Computed values

| compound | symmetry | case | theory | remark | net magnetic moment [μB/atom] |
|---|---|---|---|---|---|
| orthorhombic WTi2VO8 | Cmmm | (100)-oriented surface, 9.8 Å thick film | DFT (PBEsol) | not the ground state | 0.2 |
| L10 CoNi | - | (110)-oriented surface, 10.3 Å thick film | DFT (PBEsol) | - | 1.2 |
| Fe2Hf3Si4 | C2/m | (010) surface, 5.8 Å film | HSEsol | - | 0.6 |
| monoclinic Fe9Ge | C2/m | (010)-oriented surface, 7.9 Å thick film | r2SCAN meta-GGA | - | 2.4 |
| trigonal Rh5Co | P-3m1 | (10-10)-oriented surface, 4.6 Å thick film | r2SCAN+rVV10 | - | 1.2 |
| hexagonal CrPd3Cu3 | P6_3/m | (0001)-oriented surface, 6.6 Å thick film | DFT (PBEsol) | not the ground state | 0.6 |
| TaMn4Al3 | P4/mmm | (110) surface, 4.2 Å film | r2SCAN meta-GGA | - | 1.5 |
| trirutile-type NiTa2O6 | - | - | r2SCAN+rVV10 | - | 0.2 |
| monoclinic Li2UTe3 | C2/m | (010)-oriented surface, 12.7 Å thick film | r2SCAN meta-GGA | - | 0.3 |
| NiPt | - | (001) surface slab, approximately 8 Å thick, with Co on the outermost Ni sites | DFT (PBEsol) | - | 0.9 |
| SrFeOsO6 | P312 | - | DFT-LDA | doubtful | 0.0 |
| monoclinic FeCo2Pt5Ni2 | P2/m | - | r2SCAN meta-GGA | - | 1.1 |
| monoclinic Ag2Cr2SiS6 | C2/m | - | MS1 | not the ground state | 0.5 |
| Nb2Co7 | - | (001) film, about 12 Å thick, with Ru for the outermost Co | HSE06 hybrid DFT | - | 0.9 |
| cubic FeCo3Sn4 | Im-3m | - | WC | - | 0.4 |
| monoclinic Ti2MnSe3S3 | Cm | - | HSE06 hybrid DFT | - | 0.3 |
| FeCuO3 | R-3 | (0001) surface, 18.2 Å film | DFT (PBEsol) | not the ground state | 0.6 |
| cubic USb | Pm-3m | (110)-oriented surface, 10.4 Å thick film | DFT (PBEsol) | - | 1.5 |
| tetragonal MoO2 | - | (101)-oriented surface, 5.2 Å thick film | vdW-DF2 | - | 0.0 |
| Cu2NiO3 | Pmmn | (010) surface, 14.0 Å film | DFT-LDA | not the ground state | 0.1 |
| tetragonal CeTiGe | I4/mmm | (001)-oriented surface, 7.9 Å thick film | GAM | - | 0.7 |
| hexagonal UIrSn | P-62m | (10-10)-oriented surface, 12.6 Å thick film | r2SCAN meta-GGA | - | 0.5 |
| orthorhombic CdVO3 | Pnma | (100)-oriented surface, 14.3 Å thick film | r2SCAN meta-GGA | - | 0.2 |
| orthorhombic Mn5Al | Cmmm | (100)-oriented surface, 3.9 Å thick film | HSEsol | - | 3.2 |